DFT results

Hf-site Ge near the a-HfO$_{2}$/a-SiO$_{2}$ interface, z = 0.1 Å into a-HfO$_{2}$ (z = 0 at interface 2), bonding neighbors: 7 O / r2SCAN (remark: one site in one model; a metastable level in HSE06; the same calculation in HSE06 missed its lab check) / transition level above valence band of amorphous HfO2 (0/-1) 2.70 eV